Simulation summary

Crystal & Symmetry & Functional & Single-crystal elastic constant C13 [GPa] & Single-crystal elastic constant C33 [GPa] & Single-crystal elastic constant C44 [GPa] & Largest on-site spin moment [μB] & Voigt-Reuss-Hill Poisson ratio ν_VRH & Speed of sound (longitudinal, polycrystalline) [km/s] \\
\hline
rhombohedral FeCo2Ni2 intermetallic & R3m, rhombohedral & PBEsol & 106.8 & 417.1 & 68.95 & 2.271 & 0.321 & 5.915 \\